formula; case; theory; remark; result
a-SiO2 with a surface OH coverage of 4.1 per nm²; reaction O-H* + SiMe3(OMe) → O-SiMe3* + MeOH (SiMe3(OMe) = methoxytrimethylsilane), supercell area 1.45 nm², p_gas = 10 Pa; transition-state theory on HSE06-D3(BJ)//r2SCAN+rVV10; "not checked against measurements; one patch of a glass that a learned potential made; the slab has a lower form"; "Arrhenius-form activation energy for release of the gaseous product from the surface at 250 °C 0.32 eV; log10(k_des/s⁻¹) of the gaseous product at 250 °C 12.7"
a-HfO2 with a surface OH coverage of 6.7 per nm²; "reaction O-H* + Hf(NEtMe)4 → O-Hf(NEtMe)3* + HNEtMe (Hf(NEtMe)4 = tetrakis(ethylmethylamido)hafnium) at a full inhibitor layer of aniline (bound by aniline + OH* → C6H6N* + H2O; 4.2 per nm²), supercell area 1.19 nm², p_gas = 10 Pa"; transition-state theory on r2SCAN+rVV10; "not checked against measurements; a surface atom is drawn up, over an unknown barrier; one patch of a glass that a learned potential made; with estimated vibrations"; "Arrhenius-form activation energy for release of the gaseous product from the surface at 250 °C 0.45 eV; log10 of the pre-exponential of the product desorption step in s⁻¹ at 250 °C 16.5; log10(k_des/s⁻¹) of the gaseous product at 250 °C 12.2"
a-Al2O3 with a surface OH coverage of 7.2 per nm²; "reaction O-H* + AlMe2(OiPr) → O-AlMe2* + iPrOH (AlMe2(OiPr) = isopropoxodimethylaluminium) at a full inhibitor layer of (dimethylamino)trimethylsilane (bound by SiMe3(NMe2) + H* → SiC3H9* + C2H7N; 2.7 per nm²), supercell area 1.11 nm², p_gas = 10 Pa"; transition-state theory on r2SCAN+rVV10; "not checked against measurements; one patch of a glass that a learned potential made; the slab has a lower form; with estimated vibrations"; "Arrhenius-form activation energy for release of the gaseous product from the surface at 250 °C 0.91 eV; log10 of the pre-exponential of the product desorption step in s⁻¹ at 250 °C 18.1; log10(k_des/s⁻¹) of the gaseous product at 250 °C 9.3"
amorphous Si3N4 with 4.3 NH2 and 4.3 NH per nm²; reaction N-H* + HfCp2Me2 → N-Hf(C5H5)2Me* + CH4 (HfCp2Me2 = bis(cyclopentadienyl)dimethylhafnium), 1.16 nm² cell, gas at 10 Pa; transition-state theory on rev-vdW-DF2//r2SCAN+rVV10; "not checked against measurements; its edge-sharing tetrahedra may be unusually reactive; one patch of a glass that a learned potential made; the slab has a lower form"; "Arrhenius-form activation energy for release of the gaseous product from the surface at 250 °C 0.06 eV; log10(k_des/s⁻¹) of the gaseous product at 250 °C 12.9"
a-TiO2 with a surface OH coverage of 4.1 per nm²; reaction OH* + Hacac → acac* + H2O (Hacac = acetylacetone (enol)), supercell area 1.46 nm², p_gas = 10 Pa; transition-state theory on HSE06-D3(BJ)//r2SCAN+rVV10; "not checked against measurements; one patch of a glass that a learned potential made; with estimated vibrations"; "Arrhenius-form activation energy for release of the gaseous product from the surface at 250 °C 1.07 eV; log10(k_des/s⁻¹) of the gaseous product at 250 °C 6.0"